- PrSc₁₅Mo₈O₄₈ in Fmm2: r2SCANh E_f -3.04 eV/atom
- SrCaPb in Pnma: DFT (r2SCAN) E_f -0.76 eV/atom
- CePdAs in P6₃/mmc, (101̄2) facet: DFT (r2SCAN) r2SCAN E_ads(CO₂, molecular) -1.62 eV
- Zn₃TeSe₂ in Cc: the study of doping limits (r2SCAN+rVV10, against HSE06's band edges) n-type pinning energy below the CBM 0.103 eV, p-type pinning energy relative to the VBM -0.41 eV
- LiCaMgSiN₃ in C2/m: r2SCAN+rVV10 average volume per atom 11.5 Å3/atom
- Cu3Te2 in P4mm, (001) surface: DFT (r2SCAN) specific surface energy 0.19 J/m²
- Mo₂O₅ (molybdenum(V) oxide) in Pmmn: r2SCAN+U theoretical density 4.69 g cm⁻³
- Zr₄Cd₂O in C2/m, (100) facet: DFT (r2SCAN) specific surface energy 1.35 J/m²
- Pb15TiO17 in Pmm2, (001) surface: DFT (r2SCAN) specific surface energy 0.15 J/m²
- stannite-type Cu₂CdGeTe₄, (102) facet: DFT (r2SCAN) (remark: on (102), O next to Ge, H to Te) activation barrier Ea for dissociative adsorption of H₂O(g) calculated with the r2SCAN functional 0.31 eV, Ea(H₂O* dissociation, r2SCAN) 0.92 eV, r2SCAN TS energy for H₂O dissociation relative to the gas-phase molecule and clean surface 0.31 eV, adsorption energy ΔE_ads of H₂O dissociated into neighboring fragments, calculated with r2SCAN -0.18 eV
- Cs2Ag2ZrTe4 in C222: r2SCAN+rVV10, harmonic lowest zone-centre optical mode frequency calculated with r2SCAN (negative if imaginary) 39 1/cm, frequency of the top phonon branch at Γ at the r2SCAN level, ignoring LO-TO splitting 230 1/cm, ω_min at cell-doubling q-points (r2SCAN, negative if imaginary) 23 1/cm, r2SCAN most negative phonon frequency (0 if no imaginary modes) 0 1/cm, r²SCAN maximum phonon frequency ω_max 237 1/cm, mode-averaged phonon frequency ω_avg from the r2SCAN meta-GGA 94 1/cm
- Sc₃Ge₂ in P4/mbm, (211) facet: DFT (r2SCAN) work function 3.58 eV